ZrSiO4 (space group I41/amd), Mg on Si's site by DFT (r2SCAN) → unpaired electron number in the q = +2 state 0.0, unpaired electron number in the q = +1 state 1, unpaired electron number in the q = 0 state 0.0, unpaired electron number in the q = -1 state 1, unpaired electron number in the q = -2 state 0.0